Calculated properties

compound  case  theory  remark  reaction energy for uptake of the ligand [eV]
bare bixbyite Y2O3(111)  reaction YCl3* + DME(g) → YCl3(DME)* (DME = 1,2-dimethoxyethane) at a top Y atom (originally bonded to 5 O), 1.94 nm² cell  ωB97M-V//r²SCAN+rVV10  not checked against measurements; a state may be metastable  -0.95
amorphous GaF3  reaction Ga* + F* + H(Me2amd)(g) → Ga(Me2amd)* + HF(g) (Me2amd = N,N'-dimethylacetamidinate) at a top Ga atom (originally bonded to 5 F), 1.39 nm² cell  RPBE//r²SCAN+rVV10  not checked against measurements; one site of one small amorphous model  -0.30